Simulation summary

V3Se2 in I4/mmm, cell parameters taken from V3Te2; vdW-DF3-opt2; density of states within about 0.2 eV of the Fermi level 0.827 states/eV per atom
CuFeI4 in I-4; MACE-MPA-0 (machine-learned potential) (remark: not the ground state); elastic constant C44 6.76 GPa; Poisson's ratio (Hill average) 0.146; longitudinal speed of sound in a polycrystal 1.601 km/s; transverse speed of sound in a polycrystal 1.031 km/s; elastic Debye temperature 98.00 K
In3Ga2P4Sb in R3m; PET-OMAD-S (machine-learned potential); elastic constant C44 23.47 GPa; Poisson's ratio (Hill average) 0.313; Vickers hardness (empirical estimate) 3.962 GPa; longitudinal speed of sound in a polycrystal 4.441 km/s; transverse speed of sound in a polycrystal 2.317 km/s; elastic Debye temperature 264.7 K
ordered In0.2Ga0.4Al0.4As in I-4m2, uniaxially strained by -1.5% along [110]; r2SCAN; volume 24 Å³/atom
Be3Mg3S5Te in P3m1; MACE-MPA-0 (machine-learned potential); lowest optical phonon at the zone centre (negative if imaginary) 39.73 cm⁻¹
VIr in Pm-3m; SCAN; density of states within about 0.2 eV of the Fermi level 0.845 states/eV per atom; mean Fermi velocity 4.815 10⁵ m/s; spin polarisation near the Fermi level 65.16 %; largest spin moment on one atom 1.235 μB
Ag4Cu in Fmmm; EAM (force field); volume 16 Å³/atom
ordered Zr0.5Ti0.5GeO4 in I-4; r2SCAN; highest zone-centre vibration of the computed cell 803.6 cm⁻¹; energy of mixing from ZrGeO4 and TiGeO4 in the I41/a structure 18.07 meV/atom